First-principles data

- AlNaS2 [P4_32_12]: DFT-HSE06 theoretical E_g (direct) 4.54 eV